Computed values

| crystal | space group | case | method | remark | result |
|---|---|---|---|---|---|
| Mg/Ta co-substituted Pca2₁ Hf<sub>0.5</sub>Zr<sub>0.5</sub>O<sub>2</sub> (Mg on 6.25% of cation sites, Ta on 12.5% of cation sites) | - | stress-free, one quasi-random Hf13Zr13Ta4Mg2O64 cell, uniform polarization reversal through the tetragonal structure | r²SCAN+rVV10 | the tetragonal structure is distorted | volume per cation site (TS) 33.36 Å³; calculated band gap (at the transition state) 4.07 eV |
| zinc-blende Si<sub>0.5</sub>Ge<sub>0.5</sub> | - | substitutional rhenium on the silicon site, an ordered alloy, charge 0, spin 1/2, about D2d symmetry, nucleus: Si with 4 Ge at 2.40 Å, 7.85 Å from the atom with the most spin, mean of 4 alike | DD-PBE0 on HSE06 geometries | the isotropic part lacks core polarization | ²⁹Si isotropic hyperfine coupling constant 1.48 MHz; anisotropic ²⁹Si hyperfine constant b (A∥ = a + 2b) 0.13 MHz |
| W | Im-3m, #229 | atomic N adsorbate on the (110)-oriented surface, unreconstructed, with the step along [1-11], on the vicinal (5 4 -1) surface with terraces 11.6 Å wide, one N per 8.2 Å of step, with N at the step, bonded to 2 W of the step's foot, 1 W of the terrace and 1 W of the step's edge | PBEsol | not checked against measurements; on a coarse k-mesh; may be a saddle | energy above the most favorable binding site at the step 0.39 eV |
| AB-type thermal ALD of Mo on Mo(111) (A = MoH2Cp2, B = H<sub>2</sub>O) | - | doses: 10 Pa for 2 s then 100 Pa for 10 s, with 5 s purges | a mean-field microkinetic model on rev-vdW-DF2 (worse than guessing on published processes) | this model missed its lab check; the precursor already loosens a ligand as it lands; the model has no sink for the precursor's carbon, so any that stays limits growth; saturation is unsure, as dense layers rebuild the surface; self-limited growth | net growth per cycle (GPC) of Mo at 300 °C 2.4 atoms/nm²; net growth per cycle (GPC) of Mo at 400 °C 2.5 atoms/nm² |
| α-cristobalite SiO2(101) with 4.9 NH2 per nm² | - | band of the rock of NH2 bonded to Hf and Si (one mode per cell) at the reacting site after the step N-H* + Hf(NEtMe)4 → N-Hf(NEtMe)3* + HNEtMe, 1.6 nm² cell | rev-vdW-DF2 | such values missed their lab check in r2SCAN+rVV10; one of several forms of this termination; the product may have lower forms; less sure, as it couples to atoms that were held | harmonic wavenumber 490 cm^-1 |
| amorphous Ga-Zn oxide (Ga:Zn = 2:1) | - | O atom (bonded to 2 Ga and 1 Zn at 1.81 to 2.02 Å), defect-free, quenched sample 3 | r²SCAN with semicore states | such values missed their lab check; a learned potential made the glass | electric quadrupole coupling constant C_Q of the O-17 nucleus 5.14 MHz |
| amorphous GaZnO_x (Ga/Zn = 1/5) | - | Zn atom (bonded to 5 O; 3.96 Å from the defect) at interstitial H (charge -1; as H on metal; nearest metals Zn at 1.7 Å, Zn at 2.0 Å, Zn at 2.4 Å, Zn at 2.5 Å and Zn at 2.9 Å) | r2SCAN | not checked against measurements; a learned potential made the glass; usually not the lowest form at this charge; without the cell's charged background, about 0.2 eV higher per unit of positive charge; with the core hole its sign may differ | ΔE<sub>B</sub>(Zn 1s, initial state) with respect to the pristine-film Zn average -0.32 eV; initial-state Zn 1s core-level shift (CLS) from the same atom's binding energy in the pristine structure 0.05 eV |
| the reaction AlHF* → AlH* + F* on Al-terminated NiAl(100) | - | - | RPBE//rev-vdW-DF2 | this method puts whole depositions too far uphill | Δ<sub>r</sub>E for separately adsorbed species -0.32 eV |
| H transfer from adsorbed CH<sub>3</sub>CH(CH<sub>3</sub>)NH<sub>2</sub> to the Ni/Si-terminated NiSi(010) surface (unit cell with b < a < c) to give CH<sub>3</sub>CH(CH<sub>3</sub>)NH* and H* | - | - | rev-vdW-DF2 | this method missed its lab check | forward activation barrier from the adsorbed reactant 0.68 eV; apparent activation energy relative to the gas-phase reactant -0.86 eV |
| Ru-site Pt in amorphous Ru<sub>50</sub>Ti<sub>50</sub> | - | mean over sites | PBEsol on r²SCAN geometries | not checked against measurements; a learned potential made the glass | E<sub>sub</sub> (vs. bulk Pt and bulk Ru) -0.89 eV |
| Si(110):H (one H per top Si atom) after 4.8 nm⁻² of the H is displaced by I | - | removal of one surface atom as SiI4(g), 1.25 nm² cell | RPBE//r²SCAN+rVV10 | not checked against measurements; an upper bound | minimum removal energy over the sites sampled, any ligands coming from the surface 3.44 eV |
| Co(C<sub>3</sub>H<sub>2</sub>O<sub>4</sub>)<sub>2</sub>(H<sub>2</sub>O)<sub>2</sub>⁻ (aq) | - | octahedral, singlet, ligand bound by 4 carboxyl O; ligand, in any protonation state: malonate | ωB97M-V/SMD//B3LYP-D4 with 12 explicit outer waters | - | total intrinsic atomic orbital (IAO) charge on the outer waters -0.19 e |